At the r2SCAN+rVV10 level, the band of the Si-O stretch of OH bonded to Ru and Si (mixed with the bend of CH bonded to two C and Ru; one mode per cell) at the reacting site before the step O-Ru(C5H5)* + H2O + H2O → O-Ru(OH)* + CpH + H2O (earlier: RuCp2 binds at O-H and loses Cp as CpH) on α-cristobalite SiO2(101) with a single-silanol density of 4.9 nm⁻² (1.6 nm² cell) shows an average bond length for the stretching mode of 1.660 Å, a Cartesian interatomic force constant along the bond of 21.0 eV/Å² and an assigned motion's contribution to the vibrational band of 45 %.